First-principles data

a single Ir adatom at a B step (with a triangular microfacet), with W in every second site of its edge, of Ir(111)
functional: RPBE
remark: the same calculation in r2SCAN+rVV10 missed its lab check on barriers; the added element's arrangement is assumed
activation energy for adatom hopping on the upper terrace: 0.550 eV
step-edge diffusion barrier (hopping along the step's foot): 1.135 eV
step-descent barrier by hopping, from the upper step edge: 0.324 eV
ESB for a descending hop (descent transition state relative to terrace transition state): -0.976 eV
Eex for descent of the step (from the upper edge): 0.893 eV
EES (exchange), descent saddle relative to terrace saddle: -0.407 eV

lone Ru adatom at a B step of Ru(0001) whose edge carries Mn in every third site, the step having a triangular microfacet
functional: RPBE
remark: the same calculation in r2SCAN+rVV10 missed its lab check on barriers; functionals disagree on its spin; the added element's arrangement is assumed
activation energy for adatom hopping on the upper terrace: 0.695 eV
step-edge diffusion barrier (hopping along the step's foot): 0.667 eV
Eex for descent of the step (from the upper edge): 0.264 eV
EES (exchange), descent saddle relative to terrace saddle: -0.255 eV